Simulation summary

We ran DFT-PBEsol on Fe$_2$LiNaF$_6$ (Amm2) (spin polarisation off) and found that its energy difference E − E(FM start) is 1263 meV per Fe atom.